Relaxed structures from a DFT study of these cases:
- a Si vacancy with added H near the interface of Si3N4 on Si(001)
- a Si vacancy near the interface of Si3N4 on Si(001)

They can include metastable forms and reference structures, such as a clean host or a free molecule. Learned potentials proposed many of the starting structures, and made any amorphous part.

A periodic cell (H19N72Si162, charge -3), relaxed in HSE06:
253
Lattice="11.5491 0 0 0 11.5491 0 0.5542 0.4135 28.1478" pbc="T T T"
N 6.871 3.538 0.03
Si 6.563 8.944 0.032
N 11.413 5.012 0.088
N 6.554 10.631 0.116
H 0.122 5.972 0.274
N 4.048 3.946 0.453
N 4.16 0.222 0.567
Si 9.711 0.454 0.796
Si 9.933 4.558 0.98
Si 9.722 8.47 0.96
Si 2.494 3.474 1.138
Si 5.646 3.811 1.211
Si 2.552 11.529 1.238
Si 2.828 7.743 1.351
Si 5.648 11.417 1.408
Si 5.22 7.845 1.561
Si 9.966 2.374 2.215
Si 2.137 5.677 2.346
Si 9.781 6.398 2.369
Si 5.891 5.818 2.513
Si 9.637 10.21 2.474
Si 5.99 1.93 2.574
Si 2.177 9.66 2.593
Si 2.274 1.824 2.7
Si 5.724 9.694 2.936
Si 8.034 2.187 3.724
Si 0.196 6.078 3.7
Si 0.206 2.178 3.783
Si 7.882 6.07 3.771
Si 0.106 9.91 3.772
Si 3.973 5.794 3.894
Si 7.834 9.874 3.957
Si 4.148 1.956 4.059
Si 3.852 9.762 4.235
Si 0.187 4.138 5.114
Si 7.934 4.106 5.123
Si 0.174 7.949 5.142
Si 0.17 0.26 5.193
Si 7.897 0.303 5.225
Si 7.86 7.908 5.242
Si 4.051 3.955 5.312
Si 3.955 7.724 5.33
Si 4.01 0.155 5.504
Si 9.833 4.103 6.525
Si 9.814 0.236 6.596
Si 2.065 4.064 6.576
Si 6.026 4.064 6.573
Si 2.022 7.875 6.624
Si 5.941 7.865 6.609
Si 9.816 7.887 6.552
Si 2.014 0.241 6.693
Si 6.021 0.225 6.692
Si 9.816 2.204 7.93
Si 9.813 9.818 7.915
Si 2.043 2.189 8.002
Si 5.982 2.183 7.997
Si 2.054 5.965 7.981
Si 5.975 5.963 7.979
Si 9.818 5.99 7.958
Si 2.067 9.806 7.977
Si 5.982 9.792 7.977
Si 4.013 2.196 9.316
Si 7.916 2.208 9.334
Si 4.013 5.987 9.308
Si 7.892 5.981 9.343
Si 4.023 9.827 9.303
Si 7.915 9.798 9.317
Si 11.697 9.807 9.333
Si 11.688 2.209 9.367
Si 11.714 5.968 9.372
Si 4.021 0.224 10.613
Si 7.897 0.229 10.597
Si 11.717 0.224 10.624
Si 4.004 4.106 10.714
Si 4.02 7.903 10.694
Si 7.887 7.896 10.721
Si 11.725 7.896 10.733
Si 7.857 4.104 10.771
Si 11.75 4.099 10.798
Si 5.975 0.36 11.921
Si 9.801 0.183 11.973
Si 2.086 0.349 11.959
Si 5.895 4.071 12.115
Si 9.802 4.062 12.118
Si 9.8 7.808 12.11
Si 2.112 7.928 12.106
Si 5.94 7.923 12.078
Si 2.144 4.072 12.169
Si 9.796 9.794 13.339
Si 2.101 9.983 13.311
Si 5.96 9.992 13.26
Si 5.585 2.127 13.436
Si 9.801 2.071 13.357
Si 2.446 2.115 13.482
Si 5.842 6.025 13.502
Si 9.809 5.921 13.603
Si 2.201 6.042 13.55
Si 7.723 2.016 14.434
Si 0.305 2.027 14.498
Si 4.05 10.408 14.589
Si 7.852 9.774 14.659
Si 11.724 9.804 14.685
Si 7.77 5.842 14.881
Si 11.818 5.918 14.954
Si 4.044 6.207 15.066
H 3.988 3.702 15.542
Si 4.12 8.49 15.854
Si 7.821 11.752 15.908
Si 7.832 3.697 16.037
Si 11.672 11.751 15.976
Si 11.779 3.75 16.07
Si 7.759 7.868 16.099
Si 11.852 7.977 16.204
Si 4.019 0.536 16.322
Si 3.999 2.867 16.765
Si 9.7 0.679 17.238
Si 9.806 3.146 17.224
H 9.617 9.798 17.154
Si 9.739 8.299 17.258
Si 5.888 8.521 17.413
Si 2.369 8.67 17.361
Si 1.966 11.72 17.441
Si 6.054 11.625 17.46
Si 6.225 3.042 17.684
Si 1.789 3.135 17.777
N 6.132 10.057 18.23
N 2.076 10.184 18.293
N 6.453 1.425 18.549
N 1.483 1.515 18.547
N 2.772 7.408 18.518
H 6.292 6.53 18.566
N 5.639 7.304 18.649
N 9.809 3.954 18.865
N 6.668 4.247 18.945
H 11.59 7.142 18.863
H 6.917 9.999 18.885
N 1.353 4.415 18.959
Si 4.178 6.783 19.345
N 4.032 5.052 19.43
Si 9.901 11.13 19.374
Si 1.364 7.297 19.5
N 11.106 9.863 19.462
Si 9.808 8.68 19.576
Si 8.244 4.02 19.673
Si 11.33 4.183 19.748
Si 1.218 10.098 19.799
Si 0.693 1.284 20.096
N 8.719 10.028 20.086
Si 5.383 4.241 20.158
Si 2.487 4.846 20.231
N 10.59 0.781 20.339
Si 6.473 1.639 20.26
H 9.978 1.569 20.514
N 1.607 8.675 20.554
N 5.125 2.647 20.699
N 7.844 2.606 20.676
N 0.452 2.856 20.679
N 1.759 6.286 20.779
H 4.001 10.185 20.898
N 1.552 11.473 20.853
N 9.312 7.744 20.989
H 6.136 8.65 21.049
N 8.401 5.037 21.082
N 4.165 7.136 21.15
N 10.96 5.04 21.259
Si 2.582 7.67 21.5
N 6.02 0.536 21.555
N 5.792 5.05 21.643
H 6.524 5.741 21.555
Si 8.36 9.195 21.574
Si 9.607 6.131 21.666
N 3.095 4.339 21.799
N 6.632 9.194 21.752
N 4 10.38 21.899
Si 11.247 3.478 22.049
Si 8.301 3.6 22.015
Si 4.89 1.762 22.155
Si 4.296 5.666 22.167
Si 2.648 11.445 22.222
Si 5.713 10.548 22.302
N 3.174 1.544 22.368
N 9.783 2.797 22.424
H 11.605 8.665 22.389
Si 2.508 3.081 22.822
H 11.023 11.571 22.802
N 11.321 7.951 23.046
N 2.427 8.05 23.096
N 0.826 3.034 23.222
N 8.979 9.536 23.215
N 9.292 6.409 23.411
N 7.987 3.807 23.732
N 5.442 2.01 23.82
Si 9.825 8.08 23.803
N 2.104 10.822 23.809
N 10.897 11.526 23.812
N 8.229 0.938 23.874
Si 9.103 2.415 23.924
N 4.236 5.919 23.886
Si 1.118 7.412 23.919
N 6.064 10.797 24.015
N 1.375 5.772 24.09
H 4.439 7.913 24.238
Si 9.236 11.07 24.171
Si 2.671 9.229 24.291
Si 6.59 0.86 24.44
N 3.088 3.503 24.365
H 0.619 5.254 24.523
Si 8.405 5.325 24.478
Si 2.847 5.179 24.723
N 4.301 8.81 24.693
Si 11.988 2.733 24.839
Si 0.809 11.53 24.765
N 7.05 6.287 24.891
Si 5.5 5.624 24.999
N 10.282 2.507 25.09
Si 4.471 2.775 25.061
N 1.408 8.422 25.308
Si 5.56 9.753 25.292
N 1.3 1.475 25.532
N 10.103 8.395 25.535
N 5.237 4.127 25.779
N 8.811 10.823 25.849
N 11.955 4.074 25.902
N 9.132 4.894 26.015
N 11.901 10.707 26.139
N 6.579 0.991 26.185
Si 11.667 9.033 26.242
N 3.933 1.712 26.309
Si 10.316 3.725 26.257
N 6.984 8.827 26.282
Si 8.825 9.214 26.344
Si 6.769 7.062 26.439
N 2.823 5.324 26.468
N 5.194 6.505 26.548
N 4.756 10.559 26.531
Si 2.316 1.708 26.936
Si 5.045 0.616 26.999
H 4.036 10.026 26.995
Si 8.005 11.925 27.027
Si 4.446 5.051 27.054
Si 1.431 4.564 27.151
H 10.262 3.256 27.642
Si 8.595 5.088 27.681
N 7.788 6.58 27.689
Si 11.999 11.072 27.816
N 9.037 1.315 27.892
N 2.08 3.178 27.928
N 11.601 9.248 28.01
N 2.039 11.881 27.995
H 7.76 2.984 28.126
H 8.375 7.316 28.069
H 3.003 8.346 28.069
N 8.845 8.992 28.052

A periodic cell (H19N72Si162, charge -2, net moment 1 μB), relaxed in HSE06:
253
Lattice="11.5491 0 0 0 11.5491 0 0.5542 0.4135 28.1478" pbc="T T T"
N 6.87 3.535 0.033
Si 6.56 8.944 0.03
N 11.411 5.012 0.099
N 6.553 10.631 0.12
H 0.107 5.978 0.267
N 4.046 3.944 0.459
N 4.158 0.224 0.571
Si 9.709 0.453 0.798
Si 9.928 4.556 0.981
Si 9.718 8.471 0.959
Si 2.492 3.47 1.14
Si 5.645 3.806 1.211
Si 2.55 11.526 1.238
Si 2.825 7.735 1.346
Si 5.645 11.414 1.409
Si 5.217 7.84 1.556
Si 9.965 2.37 2.217
Si 2.135 5.669 2.342
Si 9.777 6.395 2.37
Si 5.889 5.813 2.508
Si 9.635 10.207 2.477
Si 5.99 1.924 2.574
Si 2.175 9.652 2.586
Si 2.272 1.818 2.702
Si 5.719 9.687 2.933
Si 8.034 2.177 3.725
Si 0.194 6.068 3.695
Si 0.204 2.167 3.784
Si 7.877 6.063 3.767
Si 0.106 9.899 3.766
Si 3.971 5.785 3.888
Si 7.829 9.863 3.953
Si 4.148 1.947 4.059
Si 3.847 9.752 4.23
Si 0.187 4.129 5.111
Si 7.933 4.098 5.119
Si 0.177 7.939 5.133
Si 0.171 0.244 5.189
Si 7.896 0.288 5.223
Si 7.852 7.899 5.237
Si 4.049 3.946 5.307
Si 3.952 7.714 5.321
Si 4.008 0.142 5.501
Si 9.833 4.091 6.519
Si 9.816 7.873 6.533
Si 9.815 0.21 6.591
Si 2.064 4.053 6.571
Si 6.024 4.055 6.566
Si 2.023 7.863 6.615
Si 5.932 7.856 6.604
Si 2.013 0.226 6.691
Si 6.018 0.208 6.688
Si 9.823 2.183 7.91
Si 9.823 5.985 7.944
Si 9.819 9.786 7.913
Si 2.039 2.176 7.993
Si 5.98 2.17 7.984
Si 2.051 5.955 7.972
Si 5.966 5.953 7.973
Si 2.065 9.788 7.972
Si 5.972 9.778 7.976
Si 4.012 2.181 9.302
Si 7.922 2.185 9.307
Si 4.004 5.978 9.306
Si 7.894 5.988 9.318
Si 4.014 9.809 9.308
Si 7.913 9.757 9.303
Si 11.703 9.775 9.335
Si 11.685 2.186 9.357
Si 11.714 5.961 9.362
Si 3.99 0.216 10.606
Si 7.93 0.194 10.556
Si 11.724 0.198 10.611
Si 3.977 4.088 10.702
Si 7.897 4.101 10.713
Si 4.011 7.885 10.704
Si 7.878 7.871 10.741
Si 11.745 4.086 10.768
Si 11.734 7.87 10.751
Si 5.99 0.231 11.842
Si 2.07 0.33 11.977
Si 5.924 4.142 12.02
Si 9.81 11.698 11.958
Si 9.809 4.076 12.099
Si 9.801 7.798 12.114
Si 2.122 7.905 12.139
Si 5.919 7.902 12.103
Si 2.115 4.037 12.161
Si 5.989 2.129 13.195
Si 9.831 2.067 13.295
Si 9.8 9.781 13.346
Si 2.104 9.967 13.333
Si 5.945 9.959 13.299
Si 2.334 2.106 13.502
Si 5.867 5.985 13.526
Si 9.812 5.919 13.607
Si 2.167 5.981 13.56
H 4.755 2.059 14.037
Si 7.87 2.013 14.528
Si 11.8 2.029 14.534
Si 4.039 10.388 14.634
Si 7.86 9.763 14.667
Si 11.722 9.802 14.697
Si 7.791 5.841 14.903
Si 11.8 5.912 14.978
Si 4.031 6.04 15.064
Si 4.115 8.415 15.873
Si 7.825 11.72 15.945
Si 11.654 11.746 15.995
Si 7.827 3.725 16.087
Si 11.757 3.755 16.096
Si 7.761 7.872 16.119
Si 11.85 7.981 16.217
Si 4.006 0.665 16.295
Si 3.984 3.124 16.597
H 9.616 9.802 17.145
Si 9.695 0.682 17.27
Si 9.798 3.156 17.256
Si 9.742 8.306 17.275
Si 5.879 8.528 17.424
Si 2.371 8.681 17.37
Si 1.971 11.764 17.434
Si 6.013 11.668 17.455
Si 6.166 3.082 17.689
Si 1.812 3.172 17.773
N 6.088 10.086 18.207
N 2.094 10.215 18.273
N 1.493 1.547 18.541
N 6.423 1.455 18.545
N 2.771 7.418 18.52
H 6.316 6.573 18.635
N 5.636 7.327 18.669
N 9.805 3.968 18.878
N 6.659 4.272 18.95
H 11.589 7.163 18.868
H 6.852 10.036 18.888
N 1.348 4.444 18.957
N 4.026 5.069 19.435
Si 4.175 6.799 19.364
Si 9.909 11.14 19.395
Si 1.363 7.311 19.507
N 11.118 9.875 19.452
Si 9.817 8.694 19.591
Si 8.234 4.035 19.681
Si 11.332 4.2 19.756
Si 1.233 10.12 19.79
Si 0.707 1.306 20.095
N 8.73 10.04 20.098
Si 5.375 4.259 20.17
Si 2.482 4.863 20.24
N 10.605 0.8 20.338
Si 6.463 1.656 20.262
H 9.991 1.582 20.53
N 1.621 8.697 20.544
N 7.839 2.618 20.673
N 5.122 2.665 20.71
N 0.461 2.876 20.68
N 1.754 6.305 20.787
N 1.565 11.492 20.843
H 4.003 10.203 20.9
N 9.313 7.753 20.991
N 8.398 5.048 21.089
H 6.133 8.653 21.059
N 4.161 7.15 21.16
N 10.958 5.051 21.266
Si 2.58 7.69 21.506
N 6.016 0.547 21.554
H 6.521 5.757 21.569
Si 8.359 9.203 21.583
N 5.786 5.068 21.652
Si 9.607 6.14 21.674
N 3.09 4.354 21.805
N 6.633 9.207 21.752
N 3.999 10.389 21.902
Si 8.301 3.606 22.017
Si 11.246 3.486 22.053
Si 4.888 1.773 22.163
Si 4.29 5.68 22.18
Si 2.65 11.457 22.226
Si 5.712 10.559 22.306
N 3.173 1.556 22.371
N 9.783 2.799 22.42
H 11.602 8.691 22.416
Si 2.506 3.092 22.827
H 11.021 11.576 22.806
N 11.316 7.954 23.047
N 2.419 8.063 23.1
N 0.825 3.042 23.225
N 8.977 9.541 23.221
N 9.289 6.416 23.416
N 7.988 3.812 23.733
N 5.441 2.016 23.826
Si 9.823 8.084 23.811
N 2.1 10.831 23.81
N 10.894 11.531 23.816
N 8.227 0.943 23.877
Si 9.103 2.419 23.924
N 4.23 5.93 23.897
Si 1.114 7.418 23.924
N 6.063 10.804 24.018
N 1.372 5.779 24.097
H 4.431 7.918 24.248
Si 9.234 11.076 24.176
Si 2.667 9.239 24.297
Si 6.589 0.867 24.446
N 3.086 3.512 24.371
H 0.614 5.263 24.531
Si 8.401 5.329 24.483
Si 2.842 5.187 24.732
N 4.297 8.818 24.697
Si 11.987 2.739 24.843
Si 0.805 11.537 24.769
N 7.047 6.291 24.896
Si 5.496 5.631 25.006
N 10.281 2.513 25.09
Si 4.468 2.782 25.066
N 1.404 8.43 25.312
Si 5.557 9.759 25.295
N 1.297 1.481 25.537
N 10.1 8.399 25.541
N 5.234 4.132 25.784
N 11.953 4.08 25.907
N 8.809 10.828 25.854
N 9.129 4.898 26.019
N 11.897 10.713 26.143
N 6.577 0.996 26.191
Si 11.664 9.038 26.245
N 3.93 1.717 26.315
Si 10.314 3.729 26.259
N 6.982 8.831 26.286
Si 8.822 9.218 26.347
Si 6.767 7.065 26.444
N 2.82 5.329 26.478
N 4.756 10.563 26.536
N 5.191 6.51 26.557
Si 2.313 1.711 26.939
Si 5.042 0.621 27.002
H 4.026 10.034 26.99
Si 8.003 11.928 27.031
Si 4.443 5.054 27.061
Si 1.428 4.567 27.157
H 10.256 3.256 27.644
Si 8.59 5.088 27.683
N 7.784 6.581 27.696
Si 11.997 11.074 27.819
N 9.033 1.318 27.9
N 2.074 3.179 27.935
N 11.6 9.25 28.014
N 2.036 11.883 27.998
H 7.762 2.982 28.127
H 8.376 7.316 28.072
H 3.002 8.339 28.064
N 8.842 8.993 28.056

A periodic cell (H19N72Si162, charge -1), relaxed in HSE06:
253
Lattice="11.5491 0 0 0 11.5491 0 0.5542 0.4135 28.1478" pbc="T T T"
N 6.876 3.537 0.033
Si 6.564 8.946 0.03
N 11.42 5.013 0.098
N 6.559 10.633 0.122
H 0.108 5.984 0.252
N 4.05 3.947 0.461
N 4.163 0.223 0.575
Si 9.716 0.457 0.791
Si 9.935 4.559 0.977
Si 9.721 8.473 0.96
Si 2.497 3.471 1.139
Si 5.65 3.811 1.209
Si 2.556 11.527 1.239
Si 2.83 7.74 1.345
Si 5.652 11.417 1.41
Si 5.221 7.846 1.557
Si 9.972 2.377 2.206
Si 2.138 5.675 2.339
Si 9.782 6.4 2.363
Si 5.895 5.819 2.505
Si 9.639 10.215 2.47
Si 5.996 1.93 2.57
Si 2.178 9.655 2.588
Si 2.278 1.822 2.701
Si 5.728 9.691 2.935
Si 8.043 2.188 3.712
Si 0.195 6.079 3.689
Si 0.208 2.179 3.775
Si 7.886 6.071 3.759
Si 0.105 9.91 3.761
Si 3.976 5.795 3.883
Si 7.84 9.873 3.949
Si 4.155 1.957 4.053
Si 3.853 9.761 4.228
Si 0.188 4.141 5.1
Si 7.941 4.107 5.107
Si 0.171 7.95 5.127
Si 0.171 0.261 5.177
Si 7.903 0.304 5.211
Si 7.871 7.907 5.227
Si 4.055 3.956 5.299
Si 3.959 7.722 5.316
Si 4.014 0.154 5.493
Si 9.837 4.107 6.512
Si 9.821 7.886 6.548
Si 9.819 0.235 6.581
Si 2.066 4.069 6.554
Si 6.034 4.069 6.551
Si 2.019 7.877 6.597
Si 5.952 7.868 6.582
Si 2.014 0.241 6.674
Si 6.028 0.225 6.672
Si 9.821 2.204 7.908
Si 2.063 9.803 7.948
Si 5.995 9.79 7.947
Si 9.818 9.823 7.908
Si 2.042 2.193 7.973
Si 5.991 2.187 7.968
Si 2.051 5.972 7.953
Si 5.988 5.971 7.951
Si 9.823 5.986 7.954
Si 4.028 9.801 9.248
Si 4.016 2.204 9.271
Si 7.92 2.21 9.311
Si 11.693 2.211 9.344
Si 4.018 6.025 9.252
Si 7.892 5.991 9.332
Si 7.917 9.794 9.303
Si 11.707 9.8 9.321
Si 11.725 5.977 9.361
Si 4.027 0.203 10.522
Si 7.92 0.235 10.573
Si 11.708 0.231 10.6
Si 4.008 4.143 10.63
Si 7.875 4.1 10.746
Si 4.026 7.91 10.676
Si 7.894 7.9 10.716
Si 11.732 7.898 10.733
Si 11.739 4.095 10.775
Si 5.954 0.278 11.85
Si 2.123 0.262 11.889
Si 9.807 11.711 11.97
Si 9.805 4.086 12.117
Si 2.174 4.172 12.103
Si 5.872 4.173 12.051
Si 9.806 7.808 12.103
Si 2.125 7.931 12.094
Si 5.943 7.933 12.062
Si 5.63 2.153 13.212
Si 2.418 2.14 13.254
Si 9.808 2.073 13.309
Si 9.801 9.784 13.344
Si 2.115 9.966 13.329
Si 5.954 9.977 13.276
Si 5.843 6.061 13.514
Si 9.816 5.934 13.61
Si 2.22 6.073 13.57
Si 7.682 2.016 14.507
Si 0.361 2.03 14.569
Si 4.054 10.393 14.615
Si 7.856 9.766 14.659
Si 11.728 9.797 14.686
Si 7.776 5.857 14.881
Si 11.826 5.932 14.956
Si 4.06 6.208 15.087
H 3.952 3.686 15.565
Si 4.128 8.484 15.884
Si 7.822 11.726 15.931
Si 11.682 11.728 15.997
Si 7.823 3.729 16.064
Si 11.794 3.779 16.098
Si 7.763 7.873 16.113
Si 11.862 7.982 16.217
Si 4.026 0.519 16.361
Si 3.995 2.867 16.8
H 9.627 9.8 17.128
Si 9.706 0.684 17.248
Si 9.808 3.154 17.238
Si 9.747 8.303 17.267
Si 5.896 8.517 17.44
Si 2.375 8.668 17.384
Si 6.065 11.618 17.495
Si 1.966 11.713 17.473
Si 6.228 3.047 17.713
Si 1.789 3.134 17.812
N 6.143 10.052 18.252
N 2.078 10.181 18.307
N 2.769 7.401 18.523
N 6.452 1.429 18.558
N 1.484 1.512 18.557
H 6.297 6.527 18.595
N 5.636 7.296 18.656
N 9.81 3.957 18.863
H 11.594 7.138 18.862
H 6.913 9.992 18.927
N 6.667 4.25 18.955
N 1.355 4.414 18.971
N 4.032 5.045 19.432
Si 4.175 6.778 19.363
Si 9.901 11.126 19.394
Si 1.362 7.291 19.513
N 11.106 9.864 19.454
Si 9.807 8.682 19.587
Si 8.245 4.023 19.688
Si 11.331 4.183 19.766
Si 1.216 10.096 19.82
Si 0.694 1.282 20.119
N 8.717 10.029 20.087
Si 5.38 4.243 20.18
N 10.588 0.788 20.333
Si 6.476 1.64 20.283
Si 2.492 4.844 20.25
H 9.976 1.567 20.547
N 1.605 8.67 20.558
N 5.128 2.647 20.708
N 7.85 2.607 20.679
N 0.453 2.856 20.687
N 1.758 6.282 20.789
H 4.007 10.2 20.899
N 1.549 11.471 20.864
N 9.309 7.744 20.984
N 8.405 5.038 21.088
H 6.128 8.632 21.073
N 4.162 7.134 21.155
N 10.96 5.039 21.265
Si 2.58 7.67 21.514
N 6.02 0.533 21.561
H 6.528 5.747 21.567
Si 8.357 9.194 21.586
N 5.794 5.057 21.652
Si 9.611 6.135 21.678
N 3.103 4.336 21.808
N 6.633 9.193 21.756
N 4 10.38 21.903
Si 8.306 3.6 22.027
Si 11.249 3.477 22.064
Si 4.889 1.759 22.169
Si 4.299 5.668 22.186
Si 2.652 11.443 22.24
Si 5.712 10.544 22.315
N 3.173 1.544 22.371
N 9.786 2.792 22.427
H 11.608 8.689 22.429
Si 2.511 3.08 22.837
H 11.03 11.561 22.809
N 11.318 7.94 23.045
N 2.424 8.05 23.105
N 0.83 3.033 23.229
N 8.984 9.536 23.217
N 9.291 6.41 23.414
N 7.99 3.807 23.737
N 5.443 2.009 23.826
Si 9.827 8.078 23.814
N 2.105 10.819 23.818
N 10.899 11.524 23.818
N 8.229 0.937 23.876
Si 9.104 2.412 23.933
N 4.236 5.921 23.897
Si 1.115 7.407 23.927
N 6.065 10.796 24.023
N 1.376 5.767 24.094
Si 9.238 11.072 24.177
H 4.437 7.909 24.257
Si 2.671 9.226 24.305
Si 6.592 0.859 24.448
N 3.092 3.504 24.375
H 0.622 5.251 24.534
Si 8.404 5.326 24.486
Si 2.847 5.18 24.734
N 4.301 8.811 24.702
Si 11.99 2.732 24.849
Si 0.81 11.53 24.774
N 7.052 6.29 24.897
Si 5.503 5.627 25.01
N 10.284 2.507 25.096
Si 4.476 2.777 25.072
N 1.405 8.419 25.315
Si 5.56 9.752 25.302
N 1.303 1.474 25.539
N 10.102 8.395 25.542
N 5.24 4.129 25.787
N 11.958 4.075 25.908
N 8.813 10.825 25.854
N 9.135 4.897 26.019
N 11.902 10.705 26.145
N 6.581 0.992 26.191
Si 11.667 9.031 26.249
N 3.936 1.713 26.318
Si 10.318 3.726 26.262
N 6.986 8.829 26.289
Si 8.825 9.216 26.349
Si 6.771 7.064 26.446
N 2.824 5.326 26.477
N 4.76 10.559 26.542
N 5.195 6.508 26.557
Si 2.319 1.708 26.942
Si 5.047 0.617 27.006
H 4.03 10.03 26.998
Si 8.008 11.928 27.03
Si 4.447 5.054 27.061
Si 1.432 4.565 27.157
H 10.261 3.259 27.648
Si 8.595 5.09 27.683
N 7.788 6.582 27.699
Si 12.003 11.071 27.821
N 9.038 1.321 27.896
N 2.08 3.178 27.937
N 11.605 9.246 28.017
N 2.041 11.881 28.002
H 7.765 2.983 28.125
H 8.38 7.318 28.072
H 3.007 8.345 28.063
N 8.845 8.994 28.057
